## HfNbTi3C5 (I4mm), (110) surface, 6.6 Å film
HSE12s results
workfunction: 3.89 eV

## intermetallic NbVRu2 (P4/mmm, no. 123), (110) surface plane, 4.1 Å film
DFT-r2SCAN results
workfunction: 4.46 eV

## strontium magnesium germanide (SrMgGe) (Pnma, no. 62), (100) surface plane, 3.9 Å film
DFT-PBEsol results
remark: doubtful
workfunction: 3.06 eV

## YScAs (P4/nmm), (101) surface, 3.6 Å film
HISS results
workfunction: 3.44 eV

## intermetallic V5MoFe4 (P4/mmm, no. 123), (110) surface plane, 8.2 Å film
DFT-r2SCAN results
remark: doubtful
workfunction: 4.49 eV

## MgV5Ru6, (001) film, about 13 Å thick ({110} on the underlying cubic axes)
rev-vdW-DF2 results
workfunction: 5.07 eV

## W3GeSi5, (110) surface slab, about 9 Å thick
DFT-PBEsol results
workfunction: 4.45 eV

## copper monoxide (I4/m, no. 87), (100) surface plane, 10.3 Å film
DFT-PBEsol results
workfunction: 4.81 eV
experimental value: CuO (tenorite, C2/c): work function 5.3 eV